PBE0-D3(BJ)//ωB97X-D3(BJ) predicts that the metathesis reaction Ta(CH3)3Cl2 + AlCl3 → Ta(CH3)2Cl3 + Al(CH3)Cl2 in the gas phase (remark: not checked against measurements) has a reaction enthalpy at 298 K of -18.9 kJ/mol.
PW6B95-D3(BJ)//ωB97X-D3(BJ) gives the gas-phase protolysis SiH(CH3)3 + CH3C(O)OH → SiH(CH3)2(OC(CH3)(O)) + CH4 a reaction enthalpy at 298 K of -104.3 kJ/mol.
r2SCAN-D4//ωB97X-D3(BJ) predicts that the homogeneous gas-phase protolytic reaction between Ti(NH$_{2}$)$_{2}$Br$_{2}$ and NH$_{3}$ producing Ti(NH$_{2}$)$_{3}$Br and HBr (remark: the same calculation in ωB97M-V missed its lab check on transition metals' reaction enthalpies) has a reaction enthalpy at 298 K of 82.1 kJ/mol.
CCSD(T)//ωB97X-D3(BJ) predicts that the homogeneous gas reaction in which Ru(CH$_{2}$CHCH$_{2}$)$_{2}$ oxidatively adds NH$_{3}$ to afford RuH(CH$_{2}$CHCH$_{2}$)$_{2}$(NH$_{2}$) (remark: the same calculation in ωB97M-V missed its lab check on transition metals' reaction enthalpies) has a reaction enthalpy at 298 K of -58.1 kJ/mol.
PW6B95-D3(BJ)//ωB97X-D3(BJ) gives the gas-phase exchange Cu(iPr-amd) + AlI$_{3}$ = CuI + Al(iPr-amd)I2 (iPr-amd: N,N'-diisopropylacetamidinate) (remark: not checked against measurements) a reaction enthalpy at 298 K of -200.1 kJ/mol.
r2SCAN-D4//ωB97X-D3(BJ) predicts that the homogeneous gas-phase protolytic reaction between WF$_{6}$ and CH$_{3}$SH producing W(CH$_{3}$S)F$_{5}$ and HF (remark: the same calculation in ωB97M-V missed its lab check on transition metals' reaction enthalpies) has a reaction enthalpy at 298 K of 65.2 kJ/mol.
ωB97M-V//ωB97X-D3(BJ) predicts that the reaction of WH(O)2Cl with H2 to form WH2(O)2 and HCl in the gas phase (remark: this method missed its lab check on transition metals' reaction enthalpies) has a reaction enthalpy at 298 K of 136.7 kJ/mol, a Gibbs energy of reaction at 100 °C and 1 bar of 130.4 kJ/mol, a Gibbs energy of reaction at 200 °C and 1 bar of 129.0 kJ/mol, a Gibbs energy of reaction at 300 °C and 1 bar of 127.9 kJ/mol and a Gibbs energy of reaction at 400 °C and 1 bar of 126.9 kJ/mol.
r2SCAN-D4//ωB97X-D3(BJ) gives the homogeneous gas-phase protolytic reaction between TiF$_{4}$ and CH$_{3}$CH$_{2}$OH producing Ti(CH$_{3}$CH$_{2}$O)F$_{3}$ and HF (remark: the same calculation in ωB97M-V missed its lab check on transition metals' reaction enthalpies) a reaction enthalpy at 298 K of 21.0 kJ/mol.
PBE0-D3(BJ)//ωB97X-D3(BJ) gives the conversion of gaseous Ta((CH$_{3}$)$_{3}$CN)(N(CH$_{3}$)$_{2}$)3 and SiH$_{4}$ into gaseous Ta((CH$_{3}$)$_{3}$CNH)(N(CH$_{3}$)$_{2}$)3(SiH$_{3}$) via addition (remark: not checked against measurements) a reaction enthalpy at 298 K of 7.6 kJ/mol.
PW6B95-D3(BJ)//ωB97X-D3(BJ) gives the gas-phase protolysis WH2Cp2 + CH3CH(CH3)OH → WH(CH3CH(CH3)O)Cp2 + H2 (remark: the same calculation in ωB97M-V missed its lab check on transition metals' reaction enthalpies) a reaction enthalpy at 298 K of 10.4 kJ/mol.
PBE0-D3(BJ)//ωB97X-D3(BJ) gives the vapor-phase conversion of RuO(CH$_{3}$)$_{2}$F$_{2}$ and Al(CH$_{3}$)$_{3}$ into RuO(CH$_{3}$)$_{3}$F and Al(CH$_{3}$)$_{2}$F by exchange of ligands (remark: not checked against measurements) a reaction enthalpy at 298 K of -161.4 kJ/mol.
ωB97M-V//ωB97X-D3(BJ) predicts that the gas-phase abstraction Ni(EtCp)2 + F → Ni(cyclo[C(CHCH3)CHCHCHCH])(EtCp) + HF (remark: this method missed its lab check on transition metals' reaction enthalpies) has a reaction enthalpy at 298 K of -212.6 kJ/mol, a Gibbs energy of reaction at 100 °C and 1 bar of -215.4 kJ/mol, a Gibbs energy of reaction at 200 °C and 1 bar of -216.4 kJ/mol, a Gibbs energy of reaction at 300 °C and 1 bar of -217.5 kJ/mol and a Gibbs energy of reaction at 400 °C and 1 bar of -218.5 kJ/mol.
r2SCAN-D4//ωB97X-D3(BJ) predicts that the gas-phase protolysis Pt(CH3)(cod)(OH) + H2O → Pt(cod)(OH)2 + CH4 (cod: 1,5-cyclooctadiene) (remark: the same calculation in ωB97M-V missed its lab check on transition metals' reaction enthalpies) has a reaction enthalpy at 298 K of -20.9 kJ/mol.
ωB97M-V//ωB97X-D3(BJ) gives the homogeneous gas-phase protolytic reaction between SiBr$_{2}$(OH)$_{2}$ and H$_{2}$O producing SiBr(OH)$_{3}$ and HBr a reaction enthalpy at 298 K of -28.8 kJ/mol, a Gibbs energy of reaction at 100 °C and 1 bar of -25.8 kJ/mol, a Gibbs energy of reaction at 200 °C and 1 bar of -25.2 kJ/mol, a Gibbs energy of reaction at 300 °C and 1 bar of -24.8 kJ/mol and a Gibbs energy of reaction at 400 °C and 1 bar of -24.5 kJ/mol.
ωB97M-V//ωB97X-D3(BJ) predicts that Ti(CH$_{3}$CH(CH$_{3}$)O)4(g) + N$_{2}$H$_{4}$(g) → Ti(CH$_{3}$CH(CH$_{3}$)O)3(NH$_{2}$NH)(g) + CH$_{3}$CH(CH$_{3}$)OH(g) (remark: this method missed its lab check on transition metals' reaction enthalpies) has a reaction enthalpy at 298 K of 44.4 kJ/mol, a Gibbs energy of reaction at 100 °C and 1 bar of 39.5 kJ/mol, a Gibbs energy of reaction at 200 °C and 1 bar of 36.7 kJ/mol, a Gibbs energy of reaction at 300 °C and 1 bar of 33.7 kJ/mol and a Gibbs energy of reaction at 400 °C and 1 bar of 30.3 kJ/mol.
ωB97M-V//ωB97X-D3(BJ) gives the gas-phase ligand exchange TaH3I2 + AlH3 → TaH4I + AlH2I (remark: not checked against measurements) a reaction enthalpy at 298 K of 33.1 kJ/mol, a Gibbs energy of reaction at 100 °C and 1 bar of 28.1 kJ/mol, a Gibbs energy of reaction at 200 °C and 1 bar of 26.0 kJ/mol, a Gibbs energy of reaction at 300 °C and 1 bar of 23.9 kJ/mol and a Gibbs energy of reaction at 400 °C and 1 bar of 21.5 kJ/mol.